Calculated properties

Formula	Case	Method	Remark	¹⁷O quadrupolar coupling constant C_Q [MHz]
amorphous InGaZnO4 of low density (5.24 g/cm³)	O atom (bonded to 1 In, 1 Ga and 1 Zn at 1.85 to 2.12 Å), defect-free, quenched sample 5	HSE06 on r2SCAN geometries	such values missed their lab check; a learned potential made the glass	5.65